Calculated properties

When tetragonal BeGa2Pt2Si (space group P-4m2, tetragonal) is calculated with r2SCAN, the decomposition energy ΔE_d (compound minus competing phases) is 47 meV/atom and the density of states at the Fermi level is 0.34 per eV per atom.

We ran r2SCAN+rVV10 on orthorhombic AsCsH2 (space group Amm2, orthorhombic) and found that its decomposition energy ΔE_d (compound minus competing phases) is -22 meV/atom.

When triclinic O2Sc2Se11Ta4 (space group P-1, triclinic) is calculated with r2SCAN+rVV10, the decomposition energy ΔE_d (compound minus competing phases) is 60 meV/atom.

When triclinic F4GaHg (space group P-1, triclinic) is calculated with r2SCAN, the decomposition energy ΔE_d (compound minus competing phases) is 37 meV/atom.